Computed values

LDA predicts that polar orthorhombic (Pca21) HfO2 with Sn on 25% of the cation sites (stress-free, one quasi-random Hf24Sn8O64 cell, single domain, axis 1 the long one and 3 along the polarization as counted from fluorite) (remark: not checked against measurements) has an elastic stiffness constant C11 of 309 GPa, an elastic stiffness constant C22 of 393 GPa, an elastic stiffness constant C33 of 378 GPa, an elastic stiffness constant C23 of 124 GPa, an elastic stiffness constant C13 of 77 GPa and an elastic stiffness constant C12 of 127 GPa.

B2GP-PLYP-D3(BJ)//ωB97X-D3(BJ) gives the gas-phase dissociative electron attachment e⁻ + i-C3F7I → CF3CFI⁻ + CF3 (parent molecule: heptafluoro-2-iodopropane) (remark: not checked against measurements) a thermochemical threshold at 0 K of 1.45 eV.

PBEsol predicts that phosphorus at the Σ9 (221)[1-10] symmetric tilt grain boundary in fcc rhodium (one solute atom per 0.87 nm²) (remark: the same calculation in r2SCAN missed its lab check) has a min E_seg vs. substitutional solute in bulk Rh (E_seg < 0: segregation favored) of -1.65 eV.

r²SCAN+rVV10 predicts that a surface Si atom (bonded to 3 N, and to O of the adsorbate; 1.4 Å below the adsorbate-free surface's top heavy atom) beside reacted atomic O (turned into H2NO (with NH2 from the slab, on Si)) on β-Si3N4 (0001) facet functionalized with NH2 at 6.0/nm² and NH at 6.0/nm² (coverage 0.67 per nm²) (remark: other products may be lower) has a smallest bond length d(Si–N) of 1.69 Å, a max. Si-N bond distance of 1.73 Å and a d(Si–O_ads) of 1.67 Å.

scalar-relativistic ωB97M-V predicts that an isolated neutral As–Ag atom pair (lowest electronic state found, spin-unrestricted) (remark: the basis may hold a barely bound electron too tightly; unlike r2SCAN's) has a N_α − N_β at R = 0.35 Å of 2.

PBEsol ΔSCF on r²SCAN+rVV10 geometries gives an F atom (in F3S; bonded to S; F-S 1.69 Å) of reacted SF4 (split into F3S (on Ru) and F (on Ru)) on bare Ru(0001) (coverage 0.99 per nm²) (remark: not checked against measurements; other products may be lower) a F 1s XPS chemical shift (work function of the adsorbate-free surface added) from the average of the chemically distinct F atoms bonded to S in gas-phase SF4 of -4.99 eV.

LC-ωPBE-D3(BJ)/SMD//B3LYP-D4 with no outer waters gives the aqueous conversion of [Ca(C2O4)(H2O)6] (dodecahedral, singlet, ligand bound by 2 carboxyl O) to [Ca(C2O4)(H2O)4] (octahedral, singlet, ligand bound by 2 carboxyl O) (balanced by liquid water; ligand, in any protonation state: oxalate) (remark: not checked against measurements) a ΔG⦵ at 25 °C of -9.7 kJ/mol.

ωB97X-D3(BJ) predicts that the gas-phase ligand exchange Rh(acac)(cod) + BH3 → RhH(cod) + BH2OC(CH3)(CHC(CH3)(O)) (acac: acetylacetonate, cod: 1,5-cyclooctadiene) has an entropy change of the reaction at 298 K and 1 bar of 36.4 J/(mol K) and a zero-point energy difference (products minus reactants) of 10.1 kJ/mol.

ωB97M-V/SMD//B3LYP-D4 predicts that Si–N bond cleavage in the silicon oxynitride cluster model Si(OSiH3)2(OH)-NHSiH3 by F⁻ in aqueous solution (3 further explicit waters, etchant at 1 mol/L, associative path) (remark: this method missed its lab check; ωB97M-V's Si-N barriers are far below those from measured etch rates) has an in vacuo electronic energy contribution to the free energy of activation at 25 °C of -88.4 kJ/mol, a ΔΔG‡_solv (continuum model, 25 °C) of 78.3 kJ/mol, a ΔZPE‡ at 25 °C of 8.3 kJ/mol, a thermal correction to ΔH‡ at 25 °C (ZPE not included) of -8.4 kJ/mol and an entropic barrier −TΔS‡ at 25 °C of 76.1 kJ/mol.

r²SCAN predicts that a vacancy of O next to a vacancy of Si in HfSiO4 (I41/amd) (in its lowest form at each charge) (remark: the supercell may bias an open shell's anisotropy; not checked against measurements) has a lowest of the three principal elastic dipole components, charge -3, Fermi level pinned to the VBM (positive = lattice dilation) of 9.2 eV, an intermediate principal double-force moment of the defect (elastic dipole, positive = expansive), charge -3, Fermi level at the top of the valence band of 9.9 eV and a largest elastic dipole eigenvalue at charge -3, Fermi energy at the valence-band maximum (positive if the lattice expands) of 18.6 eV.

r²SCAN-D4//ωB97X-D3(BJ) gives the unimolecular decomposition of MoF2Cl4(g) to MoF2Cl3(g) and Cl(g) (remark: not checked against measurements) a 0 K bond dissociation energy of 1.91 eV.

ωB97M-V//ωB97X-D3(BJ) gives the gas-phase dissociative ionization e⁻ + SiCl3(NEtMe) → SiCl2(NEtMe)⁺ + Cl + 2 e⁻ (remark: not checked against measurements) a thermochemical threshold at 0 K of 11.31 eV.